Relaxed structures from a DFT study of an O vacancy in amorphous In-Ga-Zn oxide (In:Ga:Zn = 4:1:1)

They can include metastable forms and reference structures, such as a clean host or a free molecule. Learned potentials proposed many of the starting structures, and made any amorphous part.

A periodic cell (Ga12In48O101Zn12, charge +2), relaxed in r2SCAN:
173
Lattice="13.1759 0 0 0 13.1759 0 0 0 13.1759" pbc="T T T"
In 7.986 10.423 0.071
O 1.693 6.579 0.233
In 10.772 12.45 0.18
O 2.578 1.493 0.392
O 3.956 11.063 0.443
O 9.19 5.883 0.649
O 6.254 8.875 0.63
O 12.021 10.828 0.629
O 5.015 0.732 0.722
O 11.843 1.103 0.732
In 7.609 7.229 0.658
O 1.265 9.255 0.717
O 1.322 12.361 0.806
O 12.056 4.79 0.87
In 11.01 8.985 1.025
O 7.943 1.267 1.108
O 12.311 7.368 1.06
O 8.958 8.945 1.181
O 6.556 11.546 1.161
O 0.934 3.136 1.361
O 9.26 11.779 1.404
O 4.314 3.423 1.511
Ga 0.494 10.874 1.457
In 3.251 12.906 1.543
O 3.94 6.569 1.733
In 6.03 2.159 1.902
Ga 2.601 2.703 1.997
In 5.161 10.096 2.027
In 12.172 2.92 2.128
In 2.174 7.734 2.064
Zn 7.585 12.784 2.25
Ga 12.374 5.987 2.385
Zn 8.985 2.177 2.457
In 8.926 5.161 2.594
O 7.302 6.528 2.695
O 7.418 3.505 2.779
O 10.251 3.517 2.772
In 4.435 5.043 2.937
O 3.057 1.253 3.131
O 3.342 9.112 3.15
O 11.148 9.423 3.087
O 4.128 11.747 3.131
O 0.772 6.749 3.16
In 9.492 10.706 3.23
O 10.726 6.288 3.305
O 0.853 10.738 3.252
O 2.629 3.991 3.523
O 9.226 0.702 3.623
O 6.289 0.81 3.565
O 12.292 1.544 3.661
O 12.664 4.477 3.653
O 5.996 9.042 3.754
O 7.741 11.527 3.944
Zn 2.621 10.782 4.046
Ga 7.263 7.689 4.079
O 11.02 11.845 4.163
Ga 10.926 0.471 4.293
O 8.651 8.899 4.399
In 1.271 5.295 4.533
In 10.494 7.946 4.486
O 5.27 4.334 4.617
Zn 10.832 4.479 4.586
Zn 4.362 8.298 4.647
In 12.506 10.497 4.636
In 4.639 13.076 4.671
In 2.639 2.337 4.946
In 7.191 3.556 4.875
O 8.882 4.903 4.858
In 7.819 0.22 5.129
O 3.517 6.616 5.222
O 12.279 8.534 5.357
In 6.812 10.302 5.368
O 1.173 0.997 5.594
In 12.791 2.368 5.58
O 6.866 7.034 5.787
O 3.043 11.664 5.779
O 11.064 1.293 5.948
O 4.317 1.605 5.86
O 1.331 3.681 5.939
O 6.118 12.257 5.996
O 7.786 2.042 6.095
O 11.748 4.096 6.288
O 5.046 9.36 6.267
O 0.954 6.33 6.381
In 4.875 5.203 6.485
O 13.119 11.208 6.476
O 10.102 7.188 6.573
O 9.024 12.656 6.645
In 8.411 5.774 6.757
O 6.769 4.428 6.928
In 12.301 7.279 6.938
In 1.441 12.668 6.908
In 2.613 7.377 7.041
O 7.771 9.66 7.225
O 10.312 10.02 7.265
Zn 3.877 10.598 7.27
Zn 0.967 4.688 7.584
In 6.222 8.128 7.617
Ga 4.13 1.96 7.682
Ga 9.311 8.519 7.692
In 10.397 0.76 7.768
O 3.888 3.806 7.787
O 4.577 6.809 7.806
Zn 12.111 10.297 7.828
Ga 8.987 11.266 7.803
Zn 6.125 12.713 7.884
In 7.518 2.779 8.04
Ga 11.175 4.339 8.001
O 9.339 4.371 8.05
O 2.826 9.08 8.238
O 2.788 0.893 8.29
O 5.829 1.426 8.375
O 12.317 5.768 8.384
O 13.093 8.491 8.442
O 12.441 0.93 8.5
O 7.99 7.125 8.455
O 4.635 11.683 8.707
O 1.229 11.86 8.799
O 7.58 11.824 9.017
O 10.309 12.139 9.006
O 9.002 1.599 9.115
O 2.153 6.393 9.05
O 1.285 3.798 9.235
O 11.393 3.329 9.516
O 9.904 8.456 9.488
In 1.231 9.867 9.518
O 5.624 8.769 9.603
In 3.79 7.641 9.73
Zn 6.033 10.735 9.708
In 3.188 4.344 9.813
In 0.061 2.325 9.89
In 0.239 6.828 9.852
In 12.479 12.603 9.937
In 2.908 12.723 9.905
O 7.356 3.679 10.01
O 12.352 10.558 9.953
In 9.434 3.678 10.215
Ga 8.788 7.155 10.22
Zn 5.794 1.396 10.317
In 8.932 12.908 10.427
O 4.673 3.025 10.64
O 4.462 5.811 10.6
O 2.637 10.818 10.768
O 0.905 0.496 10.928
O 9.719 5.704 10.857
In 10.689 9.757 10.864
O 1.039 8.401 11.147
O 4.378 0.319 11.231
In 6.121 4.612 11.331
O 10.956 0.221 11.433
O 7.26 0.568 11.469
O 6.412 10.673 11.622
O 12.84 6.032 11.691
O 7.964 7.959 11.653
In 5.947 8.509 11.738
O 9.458 11.154 11.833
O 3.853 8.163 11.872
O 12.959 2.795 11.953
O 9.405 2.768 12.122
O 2.759 4.268 12.165
O 11.296 8.287 12.173
Zn 11.157 2.07 12.277
In 4.148 2.341 12.543
In 2.705 9.832 12.485
Ga 7.814 1.978 12.587
In 10.871 6.06 12.627
In 5.521 12.318 12.593
O 5.988 6.206 12.703
Ga 0.28 7.681 12.724
O 6.324 3.046 12.828
In 3.764 6.13 12.794
In 0.752 4.521 12.885
In 0.652 1.011 12.991

A periodic cell (Ga12In48O101Zn12, charge +2), relaxed in HSE06:
173
Lattice="13.1759 0 0 0 13.1759 0 0 0 13.1759" pbc="T T T"
In 7.993 10.419 0.076
O 1.698 6.596 0.219
In 10.781 12.44 0.198
O 2.571 1.496 0.388
O 3.955 11.049 0.437
O 9.199 5.873 0.627
In 7.605 7.204 0.622
O 6.246 8.853 0.62
O 12.029 10.827 0.634
O 5.006 0.716 0.724
O 11.85 1.098 0.744
O 1.296 9.266 0.706
O 1.32 12.376 0.823
O 12.072 4.822 0.866
In 11.008 8.993 1.027
O 7.94 1.265 1.117
O 12.332 7.407 1.071
O 8.968 8.905 1.082
O 6.559 11.525 1.151
O 0.929 3.14 1.364
Ga 0.509 10.871 1.446
O 9.273 11.764 1.418
O 4.313 3.385 1.543
In 3.244 12.903 1.541
O 3.911 6.524 1.741
In 6.04 2.15 1.898
Ga 2.587 2.684 1.999
In 5.161 10.082 2.014
In 12.181 2.943 2.145
In 2.178 7.727 2.052
Zn 7.564 12.77 2.253
Ga 12.378 6.015 2.379
Zn 8.977 2.175 2.484
In 8.946 5.173 2.575
O 10.252 3.528 2.744
O 7.363 6.561 2.679
O 7.42 3.502 2.784
In 4.397 5.008 2.943
O 3.005 1.232 3.129
O 3.365 9.095 3.127
O 11.131 9.448 3.082
O 4.131 11.752 3.118
O 0.799 6.735 3.153
O 0.859 10.721 3.24
O 10.729 6.315 3.297
In 9.525 10.764 3.272
O 6.285 0.793 3.548
O 2.613 3.967 3.543
O 12.651 4.509 3.644
O 9.242 0.712 3.656
O 12.276 1.6 3.704
O 6.016 9.062 3.747
Zn 2.635 10.768 4.022
O 7.763 11.544 3.966
Ga 7.293 7.717 4.06
O 11.065 11.867 4.177
Ga 10.938 0.488 4.322
O 8.673 8.929 4.385
In 1.248 5.278 4.532
In 10.495 7.963 4.477
O 5.286 4.38 4.617
Zn 10.835 4.483 4.58
Zn 4.388 8.291 4.639
In 12.529 10.496 4.628
In 4.646 13.069 4.66
In 2.592 2.302 4.942
In 7.197 3.6 4.869
O 8.891 4.916 4.85
In 7.813 0.242 5.136
O 3.538 6.628 5.252
O 12.27 8.543 5.347
In 6.822 10.311 5.368
O 1.149 0.987 5.641
In 12.778 2.355 5.64
O 4.278 1.589 5.837
O 6.914 7.069 5.771
O 3.05 11.641 5.769
O 1.312 3.672 5.937
O 11.077 1.26 5.992
O 6.115 12.263 5.983
O 7.735 2.067 6.081
O 11.726 4.076 6.298
O 5.071 9.358 6.261
O 0.962 6.339 6.366
In 4.871 5.19 6.497
O 13.145 11.185 6.464
O 10.122 7.213 6.574
In 8.424 5.795 6.744
O 8.994 12.681 6.666
O 6.779 4.456 6.92
In 12.322 7.298 6.929
In 1.469 12.628 6.897
In 2.625 7.362 7.044
O 7.774 9.672 7.217
O 10.305 10.042 7.291
Zn 3.888 10.574 7.266
Zn 0.973 4.693 7.59
In 6.236 8.126 7.602
Ga 4.133 1.945 7.663
Ga 9.315 8.534 7.694
In 10.374 0.771 7.799
O 3.898 3.789 7.791
O 4.598 6.805 7.803
Zn 12.11 10.316 7.824
Ga 8.979 11.283 7.81
Zn 6.125 12.71 7.88
In 7.507 2.802 8.034
O 9.338 4.403 8.047
Ga 11.168 4.367 8.008
O 2.821 9.056 8.242
O 2.821 0.854 8.277
O 5.831 1.432 8.37
O 12.343 5.778 8.364
O 8.003 7.14 8.433
O 13.082 8.495 8.449
O 12.392 0.953 8.564
O 4.642 11.665 8.702
O 1.229 11.858 8.796
O 2.153 6.384 9.039
O 7.577 11.825 9.025
O 10.288 12.163 9.018
O 8.981 1.628 9.111
O 1.3 3.763 9.23
O 11.381 3.371 9.528
O 9.87 8.482 9.506
In 1.226 9.868 9.515
O 5.625 8.757 9.592
In 3.811 7.609 9.714
Zn 6.044 10.722 9.703
In 3.186 4.316 9.823
In 0.25 6.834 9.846
In 0.031 2.35 9.916
In 2.924 12.701 9.887
O 7.348 3.726 9.996
O 12.343 10.579 9.951
In 12.476 12.614 9.96
In 9.419 3.69 10.213
Ga 8.781 7.145 10.203
Zn 5.783 1.379 10.316
In 8.926 12.899 10.441
O 4.447 5.785 10.595
O 4.657 3.006 10.664
O 9.736 5.713 10.843
O 2.603 10.825 10.777
O 0.874 0.509 10.941
In 10.702 9.752 10.87
O 1.028 8.404 11.134
O 4.381 0.286 11.228
In 6.102 4.593 11.339
O 10.934 0.201 11.465
O 7.271 0.566 11.466
O 7.9 7.879 11.626
O 6.41 10.669 11.628
O 12.846 6.039 11.682
In 5.938 8.528 11.732
O 3.861 8.154 11.848
O 9.457 11.132 11.834
O 12.947 2.803 11.97
O 9.391 2.759 12.104
O 2.751 4.274 12.183
O 11.316 8.29 12.175
Zn 11.142 2.057 12.296
In 2.721 9.816 12.469
Ga 7.813 1.965 12.592
In 4.15 2.321 12.558
In 10.875 6.071 12.612
In 5.506 12.298 12.601
O 5.957 6.149 12.727
Ga 0.276 7.684 12.713
O 6.313 3.018 12.825
In 3.761 6.123 12.795
In 0.75 4.528 12.89
In 0.647 1.014 12.993

A periodic cell (Ga12In48O101Zn12, charge +2), relaxed in r2SCAN:
173
Lattice="13.1759 0 0 0 13.1759 0 0 0 13.1759" pbc="T T T"
In 7.963 10.426 0.008
O 1.644 6.626 0.134
In 10.697 12.561 0.257
O 2.596 1.494 0.38
O 3.915 11.12 0.402
O 6.256 8.904 0.543
O 9.181 5.907 0.617
In 7.605 7.26 0.606
O 1.19 9.313 0.638
O 11.963 10.923 0.584
O 5.033 0.764 0.727
O 11.785 1.199 0.748
O 12.069 4.84 0.873
O 1.257 12.462 0.884
O 12.261 7.41 1.042
In 10.994 9.055 1.014
O 8.025 1.332 1.07
O 8.953 8.955 1.093
O 6.531 11.561 1.13
O 0.926 3.095 1.291
Ga 0.439 10.927 1.41
O 9.197 11.805 1.408
O 4.298 3.492 1.486
In 3.222 12.912 1.542
O 3.897 6.52 1.631
In 6.069 2.313 1.788
In 2.158 7.726 1.925
In 5.153 10.089 1.937
Ga 2.617 2.742 1.971
In 12.175 3.006 2.129
Zn 7.555 12.842 2.175
Ga 12.375 6.059 2.378
Zn 9.003 2.246 2.471
In 8.912 5.251 2.581
O 7.445 3.596 2.747
O 7.308 6.64 2.67
O 10.259 3.613 2.765
O 3.434 9.103 2.787
In 4.335 5.153 3.023
O 3.131 1.307 3.145
O 0.771 6.838 3.122
O 11.136 9.505 3.068
O 0.793 10.755 3.2
O 10.736 6.362 3.318
In 9.511 10.809 3.264
O 4.004 11.772 3.253
O 6.411 0.953 3.435
O 2.554 4.003 3.476
O 12.71 4.544 3.645
O 9.32 0.817 3.666
O 12.343 1.634 3.66
O 5.97 9.161 3.75
Zn 2.558 10.518 3.892
O 7.75 11.637 3.935
Ga 7.241 7.804 4.056
O 11.072 11.94 4.135
Ga 11.006 0.56 4.349
In 4.759 0.161 4.416
O 8.647 9.001 4.373
Zn 10.806 4.599 4.535
In 1.319 5.425 4.526
In 10.493 8.047 4.48
O 5.178 4.218 4.611
Zn 4.271 8.526 4.61
In 12.55 10.604 4.686
In 7.17 3.641 4.84
O 8.848 4.978 4.828
O 3.554 6.579 4.916
In 2.634 2.427 4.96
In 7.88 0.299 5.103
O 12.25 8.663 5.405
In 6.782 10.424 5.365
In 12.826 2.6 5.488
O 2.665 9.599 5.603
O 1.154 1.122 5.667
O 6.887 7.101 5.747
O 4.214 1.537 5.898
O 6.072 12.418 5.877
O 11.199 1.386 6.008
O 1.389 3.838 5.956
O 7.736 2.112 6.062
O 11.726 4.259 6.199
In 4.798 5.23 6.433
O 1.018 6.485 6.371
O 5.146 9.517 6.35
O 10.109 7.256 6.547
O 12.917 11.482 6.529
O 9.071 12.741 6.633
In 8.408 5.836 6.729
In 2.606 7.769 6.662
O 6.736 4.512 6.894
In 12.308 7.311 6.924
O 7.8 9.741 7.216
O 10.303 10.098 7.296
Zn 3.605 10.479 7.336
In 0.961 13.057 7.254
O 4.443 6.921 7.586
In 6.216 8.168 7.558
Ga 4.054 1.991 7.706
Zn 1.172 4.882 7.657
Ga 9.31 8.581 7.672
In 10.405 0.862 7.776
O 3.885 3.834 7.784
Zn 12.102 10.338 7.812
Ga 8.977 11.332 7.769
Zn 6.09 12.748 7.785
Ga 11.209 4.381 7.932
In 7.439 2.835 8.002
O 9.367 4.44 8.013
O 1.961 11.535 8.228
O 5.771 1.446 8.355
O 12.348 5.785 8.37
O 7.991 7.178 8.417
O 13.018 8.558 8.444
O 2.78 8.943 8.426
O 12.574 0.726 8.505
O 2.685 1.034 8.457
O 4.713 11.62 8.613
O 7.559 11.888 8.957
O 10.272 12.26 9.047
O 8.933 1.647 9.07
O 1.309 3.662 9.142
O 2.089 6.204 9.145
O 11.371 3.132 9.285
O 9.932 8.469 9.463
In 1.214 9.932 9.484
In 3.754 7.523 9.609
O 5.623 8.726 9.553
Zn 6.108 10.678 9.621
In 3.137 12.606 9.733
In 0.237 6.888 9.838
In 0.079 2.293 9.889
In 3.135 4.307 9.854
O 12.38 10.689 9.895
O 7.353 3.729 9.96
In 9.448 3.696 10.114
Ga 8.801 7.167 10.174
In 12.137 12.69 10.196
Zn 5.795 1.431 10.297
In 8.813 12.936 10.414
O 4.483 5.791 10.544
O 4.686 3.041 10.66
O 9.751 5.717 10.799
In 10.713 9.779 10.822
O 2.344 11.044 10.858
O 0.627 0.491 11.008
O 1.013 8.466 11.108
O 4.405 0.309 11.18
In 6.138 4.643 11.3
O 10.702 0.367 11.532
O 7.235 0.643 11.479
O 7.968 7.97 11.597
O 6.397 10.699 11.563
O 12.787 6.076 11.661
In 5.928 8.486 11.661
O 3.823 8.184 11.796
O 9.451 11.162 11.78
O 12.906 2.894 11.919
O 9.393 2.928 12.078
O 2.73 4.282 12.133
O 11.364 8.363 12.152
Zn 11.12 2.214 12.328
In 2.679 9.846 12.418
In 4.151 2.355 12.542
Ga 7.858 2.052 12.558
In 10.857 6.085 12.608
O 5.988 6.253 12.64
In 5.5 12.338 12.57
In 3.751 6.146 12.725
Ga 0.201 7.769 12.672
O 6.353 3.099 12.827
In 0.728 4.585 12.854
In 0.619 1.104 13.048

A periodic cell (Ga12In48O101Zn12, charge +2), relaxed in HSE06:
173
Lattice="13.1759 0 0 0 13.1759 0 0 0 13.1759" pbc="T T T"
O 1.644 6.644 0.128
In 10.72 12.566 0.292
O 2.593 1.499 0.38
O 3.913 11.111 0.401
O 6.256 8.886 0.526
O 9.197 5.912 0.609
In 7.607 7.246 0.576
O 1.215 9.329 0.63
O 11.97 10.928 0.6
O 5.028 0.754 0.722
O 11.79 1.206 0.763
O 12.087 4.869 0.877
O 1.258 12.477 0.903
O 8.964 8.937 1.008
In 10.994 9.065 1.015
O 8.02 1.339 1.075
O 12.275 7.443 1.051
O 6.537 11.541 1.112
O 0.925 3.097 1.297
Ga 0.455 10.928 1.409
O 9.21 11.798 1.408
O 4.302 3.465 1.515
In 3.219 12.912 1.543
O 3.869 6.483 1.639
In 6.08 2.309 1.789
In 2.16 7.723 1.917
In 5.16 10.07 1.915
Ga 2.612 2.731 1.98
In 12.188 3.035 2.147
Zn 7.545 12.83 2.166
Ga 12.379 6.087 2.378
Zn 9 2.251 2.487
In 8.927 5.261 2.57
O 10.262 3.626 2.744
O 7.36 6.667 2.654
O 7.45 3.597 2.752
O 3.449 9.095 2.762
In 4.304 5.136 3.038
O 0.795 6.828 3.118
O 11.116 9.522 3.061
O 3.097 1.295 3.15
O 0.795 10.747 3.201
O 3.998 11.788 3.248
O 10.739 6.386 3.321
In 9.528 10.845 3.282
O 6.398 0.94 3.421
O 2.547 3.984 3.499
O 12.701 4.576 3.642
O 9.322 0.828 3.688
O 12.326 1.678 3.691
O 5.985 9.17 3.738
Zn 2.57 10.505 3.876
O 7.766 11.647 3.948
Ga 7.266 7.822 4.043
O 11.095 11.956 4.137
In 4.756 0.165 4.41
Ga 11.007 0.572 4.361
O 8.664 9.021 4.358
Zn 10.814 4.612 4.531
In 1.304 5.413 4.529
In 10.498 8.066 4.475
O 5.205 4.263 4.614
Zn 4.288 8.515 4.591
In 12.564 10.619 4.688
In 7.182 3.672 4.838
O 8.855 4.987 4.824
O 3.559 6.574 4.922
In 2.587 2.395 4.96
In 7.87 0.314 5.103
O 12.236 8.691 5.407
In 6.783 10.431 5.358
In 12.808 2.583 5.539
O 2.695 9.573 5.586
O 1.128 1.116 5.708
O 6.93 7.126 5.737
O 4.182 1.533 5.881
O 6.067 12.423 5.862
O 11.199 1.354 6.034
O 7.695 2.126 6.05
O 1.368 3.831 5.954
O 11.7 4.224 6.209
O 5.169 9.507 6.34
In 4.802 5.206 6.449
O 1.02 6.495 6.358
O 10.128 7.278 6.549
O 12.936 11.477 6.529
In 2.624 7.751 6.637
O 9.039 12.755 6.644
In 8.422 5.851 6.72
O 6.751 4.529 6.894
In 12.328 7.34 6.921
O 7.805 9.752 7.201
O 10.295 10.116 7.337
Zn 3.607 10.446 7.329
In 0.951 13.05 7.29
In 6.227 8.163 7.541
O 4.457 6.911 7.569
Ga 4.051 1.976 7.695
Zn 1.172 4.874 7.667
Ga 9.312 8.589 7.676
In 10.38 0.862 7.785
O 3.893 3.818 7.791
Zn 12.099 10.358 7.817
Ga 8.962 11.341 7.771
Zn 6.094 12.744 7.778
Ga 11.208 4.406 7.944
In 7.426 2.845 7.997
O 9.373 4.481 8.023
O 1.956 11.517 8.232
O 12.372 5.796 8.349
O 2.712 0.988 8.447
O 5.769 1.446 8.351
O 8 7.191 8.4
O 2.766 8.908 8.415
O 12.571 0.734 8.531
O 13.006 8.563 8.458
O 4.725 11.595 8.591
O 7.561 11.886 8.966
O 8.926 1.678 9.052
O 1.328 3.623 9.144
O 10.263 12.297 9.053
O 2.085 6.182 9.154
O 11.367 3.167 9.303
O 9.914 8.476 9.476
O 5.62 8.707 9.537
In 1.215 9.924 9.483
In 3.763 7.498 9.585
Zn 6.115 10.662 9.616
In 3.171 12.567 9.711
In 0.246 6.888 9.837
In 0.053 2.311 9.914
O 7.341 3.759 9.948
In 3.128 4.293 9.871
O 12.374 10.706 9.9
In 9.432 3.706 10.109
Ga 8.797 7.155 10.161
In 12.119 12.699 10.209
Zn 5.782 1.421 10.299
In 8.811 12.916 10.431
O 4.476 5.776 10.534
O 4.667 3.025 10.691
O 9.759 5.719 10.798
In 10.726 9.767 10.821
O 2.355 11.029 10.847
O 0.565 0.517 11.043
O 1.004 8.467 11.099
O 4.419 0.266 11.164
In 6.118 4.63 11.302
O 7.25 0.648 11.468
O 10.686 0.335 11.568
O 7.919 7.909 11.572
In 5.916 8.483 11.649
O 6.384 10.686 11.564
O 12.789 6.087 11.658
O 9.433 11.13 11.749
O 3.824 8.178 11.781
O 12.897 2.915 11.936
O 9.387 2.912 12.056
O 2.724 4.304 12.146
O 11.378 8.37 12.156
Zn 11.115 2.202 12.337
In 2.689 9.839 12.405
Ga 7.858 2.045 12.558
In 4.157 2.35 12.569
In 10.864 6.093 12.6
O 5.965 6.219 12.649
In 5.481 12.317 12.574
In 3.748 6.15 12.727
Ga 0.2 7.775 12.668
O 6.349 3.086 12.827
In 0.727 4.597 12.86
In 0.616 1.118 13.064
In 7.966 10.422 13.167
